We ran PBEsol on HSE06 bands with spin–orbit coupling on tetragonal SiS2 (space group I-42d) (ε_[110] = +1.5%, uniaxial) and found that its electron mobility (directional average, 300 K) is 123.2 cm²/(V s), its longitudinal electron mobility (parallel to stress, 300 K) is 109.8 cm²/(V s), its electron mobility μ_e at room temperature averaged over directions normal to the stress axis is 129.8 cm²/(V s), its directionally averaged hole mobility at room temperature is 22.54 cm²/(V s), its μ_h along the stress axis at room temperature is 22.16 cm²/(V s) and its average μ_h normal to the stress axis at room temperature is 22.73 cm²/(V s).